Ba2Au3Sn4As [P-4m2] by PET-MAD-S 1.6 (machine-learned potential) (remark: without LO-TO splitting) → maximum zone-center phonon frequency (no LO-TO splitting) 160 cm^-1